DFT results

r²SCAN+rVV10 gives the reaction [C6H6N]* + Ru(tmm)(CO)3 → [C6H6N]Ru(tmm)(CO)2* + CO (Ru(tmm)(CO)3 = tricarbonyl(trimethylenemethane)ruthenium) at a full inhibitor layer of aniline (bound by aniline → C6H6N* + H*; 2.7 per nm²) on pristine amorphous Al2O3 (1.11 nm² periodic slab model) (remark: an unconfirmed saddle; one patch of a glass that a learned potential made) a reacting Ru···N separation at the transition state of 2.89 Å and a reacting Ru···C separation at the transition state of 2.78 Å. r²SCAN+rVV10 gives the reaction [C4H12NSi]* + RuCpEt(CO)2 → [C4H12NSi]Ru(C5H5)Et(CO)* + CO (RuCpEt(CO)2 = dicarbonyl(cyclopentadienyl)(ethyl)ruthenium) at a full inhibitor layer of bis(dimethylamino)dimethylsilane (bound by SiMe2(NMe2)2 + H* → SiC4H12N* + C2H7N; 2.1 per nm²), less one molecule per cell, on amorphous SiO2 with 4.1×10¹⁴ OH/cm² (1.45 nm² periodic slab model) (remark: an unconfirmed saddle; one patch of a glass that a learned potential made; the reference layer relaxed to a lower form; the slab has a lower form) a reacting Ru···N separation at the transition state of 3.03 Å and a reacting Ru···C separation at the transition state of 2.75 Å.